Calculated properties

quartz (SiO₂) [No. 154], vacancy-H pair (v_Si–Hᵢ), charge state -3 by r²SCAN (remark: such values missed their lab check; an unsure alignment) => initial-state shift in O 1s core-electron binding energy (ΔCEBE) from its perfect-crystal value, for a single atom 0.8 Å from the defect center -2.41 eV, initial-state shift in O 1s core-electron binding energy (ΔCEBE) from its perfect-crystal value, for a single atom 2.1 Å from the defect center -2.38 eV, initial-state shift in O 1s core-electron binding energy (ΔCEBE) from its perfect-crystal value, for a single atom 2.5 Å from the defect center -3.63 eV, initial-state shift in O 1s core-electron binding energy (ΔCEBE) from its perfect-crystal value, for a single atom 2.7 Å from the defect center -4.77 eV, initial-state O 1s BE shift vs. pristine bulk (one atom at 2.9 Å from the defect center, lower-valued of 2 distinct environments there) -2.16 eV, initial-state O 1s core-level binding energy shift relative to the pristine crystal for an atom 2.9 Å from the defect center (higher value of 2 inequivalent site types at that distance) -2.08 eV